When polar orthorhombic (Pca21) Hf0.5Zr0.5O2 with Sc on 6.25% of the cation sites and compensating vacancies on 1.56% of the O sites (stress-free, one quasi-random Hf15Zr15Sc2O63 cell, uniform polarization reversal with the polar and spacer layers swapping roles) is calculated with r2SCAN+rVV10 (remark: not checked against measurements; another path to the same state is lower), the energy barrier to polarisation reversal, ΔEb is 105.9 meV per formula unit.